1. Si: the Si(001) surface with 2 B, 1 P and 2 H added, and 2 Si removed, structure 25dca5: PBEsol energy difference ΔE with respect to the starting configuration -0.30 eV
2. GaN supercell with 1 extra F, 1 extra N, 1 extra Si and 1 missing Ga (configuration 891653): DFT (r2SCAN) energy difference ΔE with respect to the starting configuration -0.54 eV
3. MgO: MgO with 2 B and 1 C added, and 1 Mg removed, in charge state −2, structure 1a406a: DFT (r2SCAN) energy difference ΔE with respect to the starting configuration -6.25 eV
4. HfO2: polar orthorhombic HfO2 with 2 Si added, and 2 Hf and 1 O removed, in charge state +2, structure 928e16: PBEsol energy difference ΔE with respect to the starting configuration 0.06 eV